Calculations on gaseous SiMe⁺ (singlet, cation of: methylsilicon) with ωB97X-D3(BJ) yield a Hirshfeld atomic charge of Si of 0.86 e and a Hirshfeld charge on the CH₃ ligand of 0.14 e.

With transition-state theory on PBEsol with r²SCAN+rVV10's prefactor, we obtain for a single Mo adatom at a close-packed step of Ir(100) (remark: the same calculation in r2SCAN+rVV10 missed its lab check on barriers) a per-path rate constant for adatom hopping on the terrace at 25 °C of 2.3e-11 s⁻¹, a per-path rate constant for adatom hopping on the terrace at 100 °C of 1.1e-06 s⁻¹, a per-path rate constant for adatom hopping on the terrace at 250 °C of 0.22 s⁻¹ and a per-path rate constant for adatom hopping on the terrace at 400 °C of 200 s⁻¹.

Calculations on one Ne atom in amorphous-phase ZrO2 (at one supercell's bottleneck, ringed by 5 Zr and 5 O atoms and centred 1.61 Å from the nearest atom of the empty host, with a closest Ne–O contact of 2.12 Å) with rev-vdW-DF2 on r²SCAN+rVV10 geometries (remark: not checked against measurements; a learned potential made the glass; bonds of the glass change) yield a gas permeation barrier, taken as the maximum insertion energy along the easiest path through the glass with respect to the free gas of 3.31 eV and an activation energy for diffusion, from the most stable site to the top of the easiest path through the glass of 2.87 eV.

Calculations on a Cl atom (in Cl3HOTa; bonded to Ta; accepting an H bond from O; one of 2 alike) of the adsorbed product of the step O-TaCl4* + H2O → O-TaCl3(OH)* + HCl (earlier: TaCl5 binds at O-H and loses Cl as HCl) on a-InGaZnO4 with OH coverage of 6.9 nm⁻² (surface concentration Γ = 0.86 nm⁻²) with HSE06 ΔSCF on r²SCAN+rVV10 geometries (remark: not checked against measurements; one small patch, and a learned potential made the glass; the surface is metastable, as it has a lower form; the product may have lower forms) yield a ΔE_B(Cl 2p3/2) vs. the mean for inequivalent Ta-bound Cl in TaCl5(g) of -2.37 eV.

With ωB97M(2)//PBE0-D3(BJ), we obtain for the gas-phase reaction SiF3(NCO) → SiF3 + NCO (remark: not checked against measurements) an enthalpy of bond dissociation at 298 K of 534.4 kJ mol⁻¹.

Calculations on the gas-phase dissociative electron attachment e⁻ + SbCl2(OMe) → SbCl(OMe) + Cl⁻ with CCSD(T)//ωB97X-D3(BJ) (remark: not checked against measurements) yield an E_th (thermochemical, 0 K) of 0.04 eV.

With r²SCAN+rVV10, we obtain for the etch step (*Si)SiI3 + HF(g) + H2O(g) → *SiH + H2O(g) + SiI3F(g) (HF breaking the last Si-Si back bond, with H2O as the proton's relay) on (111)-oriented silicon in which every top surface atom carries one H atom (supercell cross-section 1.15 nm²) (remark: the saddle covers only part of the step) a Si-F distance at the transition state (a bond that the reaction forms) of 1.63 Å, a O-H distance at the transition state (a bond that the reaction forms) of 1.01 Å, a Si-H distance at the transition state (a bond that the reaction forms) of 2.23 Å, a fluorine–hydrogen separation in the transition state for the bond that breaks of 2.51 Å, an oxygen–hydrogen separation in the transition state for the bond that breaks of 1.05 Å and a TS bond distance of the Si–Si bond cleaved in the reaction of 3.25 Å.

Calculations on HN(CH3)2 on Al-terminated γ-TiAl(110) with RPBE//rev-vdW-DF2 (remark: the same calculation in rev-vdW-DF2 missed its lab check) yield an adsorption energy E_ads (negative = bound) of -0.56 eV and an E_form (ref. CH4(g), NH3(g), H2(g)) of 1.64 eV.

Calculations on B at an interstitial site in NiAl (space group Pm-3m) with RPBE (remark: not checked against measurements) yield a relative formation energy of B (most stable site = 0) under extreme Ni-rich conditions, at which a native defect forms at no energy cost of 1.53 eV, a relative formation energy of B (most stable site = 0) under extreme Al-rich conditions, at which a native defect forms at no energy cost of 0.93 eV and a relative formation energy of B (most stable site = 0) at chemical potentials midway between the two limits of 1.08 eV.

Calculations on an O atom (bonded to 3 In; 3.20 Å from the defect) at an O vacancy holding one H (charge +1; as H on metal; the missing O was bonded to 3 In and 1 Zn; nearest metals In at 2.0 Å, Zn at 2.5 Å, In at 2.6 Å, In at 2.8 Å and In at 3.0 Å) in indium zinc oxide (amorphous, 5 In per 1 Zn) with DFT-r2SCAN (remark: such values missed their lab check; a learned potential made the glass) yield a C_Q (e²qQ/h) of ¹⁷O of 5.04 MHz and a quadrupolar asymmetry parameter η_Q of 0.51.

Calculations on the reaction P-O + NH3 → P-NH2 + H-O of one molecule with one P-O bond in phosphosilicate glass (PSG) with P:Si = 1:8 (Si32P4O74 model) (breaking one 1.59 Å bond, chosen for its low saddle-point energy, between an attacked P with 4 O ligands and a leaving O linking 2 P at an angle of 132°) with rev-vdW-DF2 on r²SCAN+rVV10 geometries (remark: the same calculation in r2SCAN+rVV10 missed its lab check on reaction energies; the glass is a bond-switching model) yield a net reaction energy E_rxn (reference: molecule in vacuum and empty glass matrix, negative values favorable) of 0.00 eV.

With HSE06 (partly with r²SCAN force constants) + T-matrix and Boltzmann transport, we obtain for Au on Si's site in zinc-blende GeSi (space group F-43m) (ordered model, charge -1, no free-carrier scattering, 1e20 defects/cm³) (remark: the same calculation in r2SCAN missed its lab check on dopants that give free carriers; rough, as its electronic state depends on the k-points; the real, disordered material conducts heat much less well; the force constants are rough) a lattice thermal conductivity suppression (1 − κ_L/κ_L,0) at room temperature of 79 % and a 300 K thermal resistivity rise due to defects of 29 m K/kW.

With r²SCAN+rVV10//rev-vdW-DF2, we obtain for the CH2C(CH2)CHO* + O* → CH2C(CH2)CO* + OH* step on the (10-11) surface of Ru (remark: not checked against measurements) a reaction energy at infinite separation of the adsorbed species of 0.38 eV.

Calculations on solid Al(C2H6Te)Br3 (C2H6Te has SMILES C[Te]C) (molecular crystal, space group Pbcm, 4 formula units per primitive cell) with rev-vdW-DF2 (remark: this method missed its lab check on differences between like compounds; melting and decomposition are ignored; this method overstates metal-organics' vapor pressures, on average over tenfold; this functional's sublimation energies depend on the pseudopotentials) yield a base-10 logarithm of the vapor pressure in Pa at 25 °C of -2.2, a base-10 logarithm of the vapor pressure in Pa at 75 °C of 0.4, a base-10 logarithm of the vapor pressure in Pa at 125 °C of 2.4, a base-10 logarithm of the vapor pressure in Pa at 175 °C of 3.9 and a sublimation temperature T_sub at a vapour pressure of 1 mmHg of 391 K.

Calculations on Si-Cl bond scission by HF in the halogen-etched Si model cluster Si(SiH3)3-Cl in water (3 additional explicit water molecules, 1 M etchant, associative mechanism) with LC-ωPBE-D3(BJ)/SMD//B3LYP-D4 (remark: this method missed its lab check; no saddle was found, so a constrained structure stands in for it) yield a Gibbs energy of the Si–Cl cleavage transition state (TS2) at 25 °C measured from the reactants at infinite separation of 67.9 kJ mol⁻¹.

Calculations on the reaction AsH3 → AsH2* + H* (opening one of the surface's Si-O bonds) on dehydrated a-SiO2 (1.4 free OH nm⁻², strained and exposed Si) (simulation cell cross-section 1.45 nm²) with rev-vdW-DF2//r²SCAN+rVV10 (remark: not checked against measurements; one patch of a glass that a learned potential made; the slab has a lower form) yield a ΔE_rxn (separated reactants → adsorbed products) of -0.55 eV.

With r²SCAN+rVV10, we obtain for the reaction Ti-O + NH3 → Ti-NH2 + H-O of one molecule with one Ti-O bond in amorphous-phase TiO2 (transition state at one 1.92 Å bond chosen for its low TS energy, attacked Ti coordinated by 5 O, leaving O by 3 Ti at 105° and 114° to that bond) (remark: a learned potential made the glass; other bonds change too; the attacked bond doesn't fully break) a Bader charge on the attacked Ti atom of 2.30 e, a Bader charge of the leaving oxygen of -1.32 e, a Bader effective charge of the N atom originating from the molecule of -1.37 e and a QTAIM charge of the transferred H atom of 0.64 e.

Calculations on the electron-induced dipolar dissociation of gaseous Rh(O)H into H⁻ and RhO⁺ with r²SCAN-D4//ωB97X-D3(BJ) (remark: not checked against measurements) yield an E_th (thermochemical, 0 K) of 10.86 eV.

With LAK with a full core hole on r²SCAN geometries, we obtain for an O atom (neighbours Ga at 1.88 Å (which has 5 O), Ga at 1.92 Å (5 O), Ga at 1.96 Å (5 O)) in amorphous Ga2O3 (defect-free, quenched sample 4, 1 eV broadening, energy scale calibrated to ZnO's measured peak) (remark: such values missed their lab check; a learned potential made the glass) a photon energy at which the O K-edge absorption cross section first reaches 0.25 Mb of 532.23 eV, a center of mass of the O K-edge XAS spectrum between 528 and 548 eV of 538.92 eV, an O K-edge XANES peak energy (peak 1 of 2) of 534.1 eV and a photon energy of O K-edge absorption peak 2 of 2 of 540.5 eV.

With harmonic transition-state theory on optB88-vdW//rev-vdW-DF2, we obtain for decomposition of adsorbed Hf(HCl)(NH2)Cl3 to adsorbed Hf(NH2)Cl3 and adsorbed HCl on Hf/N-terminated HfN(100) (remark: the same calculation in rev-vdW-DF2 missed its lab check on barriers; the program warned about an electronic state; freeing the products takes more than this barrier; a reactant or product has no intact minimum) a log10 k_fwd (s⁻¹) at 200 °C of 10.1, a log10 k_fwd (s⁻¹) at 300 °C of 10.5 and a log10 k_fwd (s⁻¹) at 400 °C of 10.7.

Calculations on CH3CH(CH3)CH3(a) → CH3CH(CH2)CH3(a) + H(a) on the Al-terminated (001) face of θ-CuAl2 with harmonic transition-state theory on rev-vdW-DF2 (remark: this method missed its lab check on barriers) yield a log10 k_fwd (s⁻¹) at 200 °C of -2.1, a log10 k_fwd (s⁻¹) at 300 °C of 0.4, a log10 k_fwd (s⁻¹) at 400 °C of 2.1, a log10 of the reverse rate constant in s⁻¹ at 300 °C, per site at unit coverages of 3.1 and a reactive sticking coefficient at 300 °C (log10) of -11.9.

Calculations on the reaction Hf* + 4 F* + Ga(NMe2)3(g) → Hf vacancy + HfF3(NMe2)(g) + GaF(NMe2)2(g) at a top Hf atom (originally bonded to 6 F) on HfF4(100) slab (1.52 nm^2 surface supercell) with ωB97M-V//r²SCAN+rVV10 (remark: r2SCAN+rVV10 missed its lab check on which materials etch) yield an overall reaction energy, normalized per atom removed of 4.08 eV.

Calculations on H migration by the interstitial mechanism in RhSi (space group Pnma) with r²SCAN+rVV10 on rescaled r²SCAN geometries (remark: not checked against measurements) yield a diffusion barrier along [010] without ZPE correction of 0.43 eV and a migration energy E_m along [010] including r2SCAN ZPE of 0.46 eV.

With DFT (LDA), we obtain for HfO2 (polar orthorhombic, Pca2_1) co-doped with Gd on 3.12% and Sc on 3.12% of cation sites, with charge-compensating vacancies on 1.56% of the O sublattice (cell relaxed to zero stress, single Hf30GdScO63 SQS, all units switched together via the tetragonal structure) (remark: not checked against measurements) a polarisation switching barrier of 58.8 meV per formula unit, an energy of the switched state relative to the initial state, with the dopant sites unchanged of 10.3 meV per formula unit and a spontaneous polarization P_s (half the switched charge along c) of 52.5 μC/cm².

With rev-vdW-DF2, we obtain for the band of the Ge-H stretch of GeH3 bonded to Si (one mode per cell) at the reacting site after the step GeH4(g) → GeH3* + H* (at the two atoms of one dimer (bare Si and bare Si)) on clean Si0.25Ge0.75(001)-2×1 (supercell cross-section 2.5 nm²) (remark: not checked against measurements; the product may have lower forms) an I_IR per cell (E ⊥ surface) of 29 km/mol.

With DFT-r2SCAN, we obtain for F on O's site next to N on O's site in bixbyite In2O3 (space group Ia-3) (in its lowest form at each charge) (remark: its two charges lie on unlike sites or axes; not checked against measurements) a trap level E_t − E_v (+/0) of 0.71 eV, a rate of change with pressure of E_T − E_V for the (+1/0) level of -4 meV/GPa and a d[E_C − ε(+1/0)]/dP of 37 meV/GPa.

With r²SCAN with HSE06 band edges, we obtain for a C atom occupying a Ta lattice site in anosovite-type Ta3N5 (occupying 8f with 6 N neighbours averaging 2.09 Å, pure elements as chemical-potential references) (remark: not checked against measurements) a defect formation energy E^f for a mid-gap Fermi level of 6.58 eV and a most stable charge state with the Fermi level at midgap of -1 e.

With DFT (LDA), we obtain for Zn/V co-doped zinc-blende AlN (16.7% Zn and 8.33% V, as fractions of cation sites) (fully relaxed, single Al36Zn8V4N48 SQS) (remark: not checked against measurements; a structure has almost no gap, so the k-mesh may be too coarse) an energy relative to the wurtzite phase of 71.2 meV per formula unit.

Calculations on polar orthorhombic (Pca21) Hf0.5Zr0.5O2 with Lu on 3.12% of the cation sites and Ta on 3.12% of the cation sites (stress-free, one quasi-random Hf15Zr15LuTaO64 cell, single domain, axis 1 the long one and 3 along the polarization as counted from fluorite) with r²SCAN+rVV10 (remark: not checked against measurements) yield a piezoelectric stress coefficient e33 of -1.52 C/m², a piezoelectric stress coefficient e31 of -1.70 C/m², a piezoelectric stress coefficient e32 of -1.64 C/m², a piezoelectric stress coefficient e15 of -0.25 C/m² and a piezoelectric stress coefficient e24 of 0.68 C/m².

Calculations on an O atom (bonded to 2 In and 1 Zn; 3.38 Å from the defect) at interstitial H (charge -1; as H on metal; nearest metals Ga at 1.6 Å, In at 2.5 Å, Zn at 3.3 Å, Zn at 3.3 Å and In at 3.3 Å) in a-InGaZnO (In:Ga:Zn = 2:2:1) with LAK on r²SCAN geometries (remark: such values missed their lab check; a learned potential made the glass; usually not the lowest form at this charge) yield a C_Q (e²qQ/h) of ¹⁷O of 4.25 MHz.

With r²SCAN+rVV10, we obtain for Rh adatom on a free-standing GaS monolayer containing a single top-layer S vacancy (most stable binding configuration) a height above the mid-plane of the sheet of 0.12 Å, a QTAIM charge of Rh of -0.80 e, a local magnetic moment on the Rh atom from Hirshfeld partitioning of 0.30 μB, a total magnetic moment of 1 μB, a shortest Rh–Ga distance d_min of 2.37 Å and a shortest Rh–S distance d_min of 2.52 Å.

Calculations on the reaction Hf(acac)2* + Hacac(g) → Hf(acac)3* + H* (on O) at a top Hf atom (originally bonded to 6 O) on pristine monoclinic HfO2(-111) (1.31 nm^2 surface supercell) with ωB97M-V//r²SCAN+rVV10 (remark: not checked against measurements; a state may be metastable; crowded by its periodic images; the last uptake includes an O atom's return to its site) yield an energy change on ligand uptake of -0.27 eV.